DFT results

CdZnSSe (No. 156) was studied in PBE, where its E_f equals -0.63 eV/atom. octalithium stannate (No. 148) was studied in revTPSS (remark: doubtful: it includes the strain energy of another functional's geometry), where its E_f equals -1.92 eV/atom. Within PBE, Tm2Dy2Ni4Sn7 (I4/mmm) is found to have an E_f of -0.51 eV/atom. Within PBEsol, MnFeCoNi (No. 47) (remark: doubtful: it includes the strain energy of another functional's geometry) is found to have an E_f of 0.05 eV/atom.